Simulation summary

formula & system & method & remark & ¹⁷O quadrupole coupling constant (C_Q) [MHz] \\
\hline
low-density a-InGaZnO$_{4}$ model with ρ = 5.24 g·cm⁻³ & O atom (bonded to 2 In and 2 Zn; 3.60 Å from the defect) at an O vacancy holding two H (charge 0; as two H on metals; the missing O was bonded to 2 Ga and 1 Zn; nearest metals Zn at 1.7 Å, Ga at 2.0 Å, Ga at 2.7 Å, Zn at 2.8 Å and Zn at 3.5 Å) & LAK on r²SCAN geometries & such values missed their lab check; a learned potential made the glass; includes a lasting rearrangement of the glass; the sign means little, as η is near 1 & -2.16 \\